Crystal & Symmetry & Method & Remark & Total magnetic moment per atom [μB/atom] \\
\hline
Ba$_{3}$ZnNb$_{2}$O$_{9}$ (barium zinc niobate) & Cmmm & r²SCAN & - & 0.00 \\
Dy3Ni3Ga8 & Immm & r²SCAN & 4f moments left out & 0.00 \\
Hf$_{2}$PbC (hafnium lead carbide) & P6$_{3}$/mmc & r²SCAN & - & 0.00 \\
Cu$_{4}$Ge & I4/m & OFR2 & - & 0.00 \\